Within HSE06 on r2SCAN geometries, an O atom (bonded to 2 In and 1 Ga; 3.38 Å from the defect) at interstitial H (charge -1; as H on metal; nearest metals In at 1.8 Å, Ga at 2.7 Å, In at 2.9 Å, Ga at 3.3 Å and Ga at 3.7 Å) in amorphous phase of In-Ga-Zn-O with 2:2:1 cation stoichiometry (remark: such values missed their lab check; a learned potential made the glass; usually not the lowest form at this charge; includes a lasting rearrangement of the glass) is found to have a ¹⁷O quadrupole coupling constant (C_Q) of 6.56 MHz.
An O atom (bonded to 1 In and 3 Ga; 3.50 Å from the defect) at interstitial H (charge +1; as a hydroxyl; nearest metals Ga at 2.5 Å, Ga at 2.6 Å, In at 2.7 Å, Ga at 2.7 Å and In at 2.9 Å) in amorphous indium-gallium oxide (1:2 In:Ga) was studied in r2SCAN meta-GGA (remark: such values missed their lab check; a learned potential made the glass; includes a lasting rearrangement of the glass), where its ¹⁷O quadrupole coupling constant (C_Q) equals 2.25 MHz and its η (EFG) equals 0.66.
Within r2SCAN meta-GGA, an O atom (bonded to 3 In and 1 Ga; 3.16 Å from the defect) at interstitial H (charge -1; as a hydroxyl; nearest metals Ga at 2.4 Å, Zn at 2.7 Å, In at 2.7 Å, Ga at 2.9 Å and Ga at 3.0 Å) in amorphous InGaZnO4 (remark: such values missed their lab check; a learned potential made the glass; metals trap two of the electrons, and in HSE06 such forms are almost never as stable as charge +1; includes a lasting rearrangement of the glass) is found to have a ¹⁷O quadrupole coupling constant (C_Q) of 1.71 MHz and a η (EFG) of 0.66.
An O atom (bonded to 3 In at 1.99 to 2.08 Å) in amorphous indium-zinc oxide (5:1 In:Zn) (non-defective cell, melt-quench realization 1) was studied in r2SCAN meta-GGA (remark: such values missed their lab check; a learned potential made the glass), where its ¹⁷O quadrupole coupling constant (C_Q) equals 5.14 MHz and its η (EFG) equals 0.53.
An O atom (bonded to 1 In and 3 Ga; to 1 In and 2 Ga without the defect; 3.09 Å from the defect) at interstitial H (charge -1; as H on metal; nearest metals Ga at 1.6 Å, In at 2.5 Å, In at 2.7 Å, Ga at 3.2 Å and Ga at 3.3 Å) in amorphous phase of In-Ga-Zn-O with 3:2:1 cation stoichiometry was studied in LAK on r2SCAN geometries (remark: such values missed their lab check; a learned potential made the glass; usually not the lowest form at this charge; includes a lasting rearrangement of the glass), where its ¹⁷O quadrupole coupling constant (C_Q) equals -2.73 MHz.
An O atom (neighbours Ga at 1.94 Å (which has 5 O), Zn at 1.96 Å (4 O), In at 2.21 Å (6 O), In at 2.25 Å (5 O); 2.45 Å from the defect) at an O vacancy (charge 0; the missing O was bonded to 3 In and 1 Zn; nearest metals In at 1.9 Å, In at 2.2 Å, Zn at 2.3 Å, In at 2.3 Å and Zn at 3.2 Å) in amorphous phase of In-Ga-Zn-O with 4:2:3 cation stoichiometry was studied in HSE06 on r2SCAN geometries (remark: such values missed their lab check; a learned potential made the glass; it may ionize in a larger cell; the sign means little, as η is near 1), where its ¹⁷O quadrupole coupling constant (C_Q) equals 2.68 MHz and its η (EFG) equals 0.84.
Within LAK on r2SCAN geometries, an O atom (bonded to 3 Ga; 2.30 Å from the defect) at an O vacancy holding one H (charge -1; as H on metal; the missing O was bonded to 3 Ga; nearest metals Ga at 1.8 Å, Ga at 1.9 Å, Ga at 2.4 Å, Ga at 3.3 Å and Ga at 3.6 Å) in amorphous Ga2O3 (remark: such values missed their lab check; a learned potential made the glass; metals trap two of the electrons, and in HSE06 such forms are almost never as stable as charge +1) is found to have a ¹⁷O quadrupole coupling constant (C_Q) of 5.73 MHz.
An O atom (bonded to 3 Ga at 1.85 to 2.01 Å) in amorphous gallium-zinc oxide (1:1 Ga:Zn) (non-defective cell, melt-quench realization 2) was studied in r2SCAN meta-GGA (remark: such values missed their lab check; a learned potential made the glass), where its ¹⁷O quadrupole coupling constant (C_Q) equals 6.07 MHz and its η (EFG) equals 0.39.
An O atom (bonded to 2 Ga and 2 Zn; 3.07 Å from the defect) at interstitial H (charge -1; as H on metal; nearest metals Zn at 1.6 Å, Zn at 1.7 Å, Zn at 2.7 Å, Zn at 3.0 Å and Zn at 3.0 Å) in amorphous In-Ga-Zn oxide (In:Ga:Zn = 1:3:6) was studied in HSE06 on r2SCAN geometries (remark: such values missed their lab check; a learned potential made the glass; usually not the lowest form at this charge; the sign means little, as η is near 1), where its ¹⁷O quadrupole coupling constant (C_Q) equals 2.32 MHz.
An O atom (bonded to 1 In and 3 Zn; 2.73 Å from the defect) (the higher in coupling of 2 such) at an O vacancy holding two H (charge 0; as two H on metals; the missing O was bonded to 2 In and 2 Zn; nearest metals Zn at 1.9 Å, Zn at 2.3 Å, In at 2.4 Å, In at 2.6 Å and Zn at 2.7 Å) in amorphous indium-zinc oxide (1:3 In:Zn) was studied in LAK on r2SCAN geometries (remark: such values missed their lab check; a learned potential made the glass; includes a lasting rearrangement of the glass), where its ¹⁷O quadrupole coupling constant (C_Q) equals 1.14 MHz.
An O atom (bonded to 3 In and 1 Ga; 2.59 Å from the defect) at interstitial H (charge -1; as a hydroxyl; nearest metals Ga at 2.4 Å, In at 2.4 Å, Ga at 2.4 Å, In at 2.7 Å and Ga at 2.7 Å) in amorphous indium-gallium oxide (2:1 In:Ga) was studied in r2SCAN meta-GGA (remark: such values missed their lab check; a learned potential made the glass; the structure isn't a minimum in HSE06; metals trap two of the electrons, and in HSE06 such forms are almost never as stable as charge +1; the sign means little, as η is near 1), where its ¹⁷O quadrupole coupling constant (C_Q) equals -3.22 MHz and its η (EFG) equals 0.97.
An O atom (bonded to 3 In and 1 Ga at 1.89 to 2.20 Å) in amorphous In-Ga-Zn oxide (In:Ga:Zn = 3:1:1) (defect-free, quenched sample 1) was studied in HSE06 on r2SCAN geometries (remark: such values missed their lab check; a learned potential made the glass), where its ¹⁷O quadrupole coupling constant (C_Q) equals -2.46 MHz.